Simulation summary

Compound  System  Functional  Remark  net number of W atoms deposited per unit area per cycle at 100 °C [atoms/nm²]  net number of W atoms deposited per unit area per cycle at 200 °C [atoms/nm²]  net number of W atoms deposited per unit area per cycle at 300 °C [atoms/nm²]  net number of W atoms deposited per unit area per cycle at 400 °C [atoms/nm²]
thermal ALD growth of tungsten on the W(110) surface from sequential pulses of W((CH3)3CN)2(N(CH3)2)2 and then CH3OH  doses: 10 Pa for 2 s then 100 Pa for 10 s, with 5 s purges  a mean-field microkinetic model on rev-vdW-DF2 (worse than guessing on published processes)  this model missed its lab check; the model has no sink for the precursor's carbon, so any that stays limits growth; no growth of W, with solid C favoured; that may be false, as this functional puts deposition too far uphill  0.00  0.00  0.00  0.00